DFT results

We ran HSE on Ge2HfO8Si (#12) (on the lattice of HfTi2SiO8) and found that its theoretical direct band gap is 3.774 eV.

When rutile-type zirconia is calculated with GGA-PBEsol, the energy relative to the fluorite phase is 28.98 meV per atom.

We ran GGA-PBEsol on NbO6ScSr2 (#123) (remark: doubtful) and found that its electron band mass is 0.42 m0.

When MoP3TaW (#38) is calculated with GGA-PBEsol, the atomic volume is 14.6 Å³/atom.

We ran GGA-PBE on C2Hf4N3Zr (#44) (-3% biaxial strain in the (001) plane) and found that its atomic volume is 11.6 Å³/atom.

We ran GGA-PBEsol on GeSn2Te3 (#164) (+2% biaxial strain in the (0001) plane) and found that its theoretical band gap is 0.00 eV.

When Al3InO6 (#155) (R3 order with 38% unlike pairs) is calculated with GGA-PBEsol, the electron band mass is 0.35 m0.

We ran PBE0@PBE on phenacite-type germanium nitride and found that its theoretical band gap is 4.46 eV.